Computed values

trigonal MgCd$_{2}$SeTe$_{2}$ (P3m1, no. 156), (11$\bar{2}$0) surface, 4.5 Å thick film | GGA-PBE | average nearest-neighbour interatomic distance: 2.669 angstrom | slab thickness d between the centres of the outermost atoms: 3.015 angstrom | minimum interatomic distance: 2.516 angstrom